{"formula": "InP", "sg": "F-43m", "case": "Ge on In's site at the P core of the perfect 60° dislocation, Burgers vector 1/2⟨110⟩, line along ⟨110⟩, glide plane (111), core structure: glide set, with a 5/7 ring and a single period, one defect per 16.7 Å of line", "xc": "r2SCAN meta-GGA", "distance from Ge to its nearest atom (at the core, charge +1) [Å]": 2.32, "Löwdin charge of Ge (at the core, charge +1) [e]": 0.33, "distance of its best site from the core's centre (charge +1) [Å]": 3.0, "excess Voronoi volume of its best site in the clean core (charge +1) [%]": -6.5}